PBEsol run on C, sheet, +4.8% uniaxial strain in its plane, at right angles to a shortest lattice vector, other dimensions held finished: calculated band gap = 0.00 eV
PBE run on LuY2Ni3Sb3 (P3m1, no. 156), +2% strain along [11-20], no Poisson relaxation finished: mean distance to the nearest neighbour = 2.721 Å, shortest distance from Sb to its first shell of neighbours = 2.676 Å, longest distance from Sb to its first shell of neighbours = 2.785 Å